Computed values

Y3TiGa12 (space group P4/mmm); r2SCAN; ε2^inter(0.5 eV) 117; ε2^inter(0.75 eV) 48; ε2^inter(1 eV) 30; ε2^inter(1.25 eV) 29; ε2^inter(1.5 eV) 36; ε2^inter(2 eV) 30
SrAg2S2 (space group P-3m1); r2SCAN; shear modulus G 25.4 GPa; Young's modulus E 66.9 GPa; Poisson's ratio 0.32; calculated density 5.47 g/cm^3; B 60.6 GPa; elastic anisotropy index Aᵁ 0.21